First-principles data

* W₂Ta₂S₃Te₄Se (P3m1): rVV10 volume 23.3 Å³ per atom
* Cd₂Zn₃S₃Te₂ (R3m), Cl incorporated on the Te sublattice (site 2 of 2), 1 of 8 replaced: DFT (r2SCAN) a-axis lattice constant 4.151 Å, c-axis lattice parameter 51.04 Å, ⟨d_NN⟩ (dopant site, 4-fold coordination) 2.691 Å, volume change per atom -0.001 %
* 3R-CuInO₂(101̄0) slab, d_slab = 4.8 Å: DFT (PBEsol) work function φ 5.48 eV
* Li₂GeO₃(100) slab (Cmc2₁), d_slab = 9.6 Å: PBE+D3 E_vac − E_CBM 2.55 eV